crystal; space group; functional; remark; enthalpy of mixing ΔH_mix from the C2/m end members KZrO₃ and NaZrO₃ [meV/atom]
KNaZr₂O₆; Cm, monoclinic; HSE06; doubtful: the cell and its end members may not have kept one structure; 4.150